Computed values

[r2SCAN+rVV10] Fe5Sn (space group P-3m1): theoretical bandgap = 0.00 eV
[r2SCAN+D4] As2Se (space group P-3m1): volume = 23.0 Å^3/atom
[r2SCAN meta-GGA] Zr4GaN2 (space group Cmcm): electrical resistivity at 300 K = 37.6 μΩ·cm
[r2SCAN meta-GGA] Tm2Mn3Ge5 (space group P4/mnc): ρ_calc = 8.38 g/cm^3, energy relative to competing phases = 44 meV per atom, total density of states (TDOS) at EF = 0.50 per eV per atom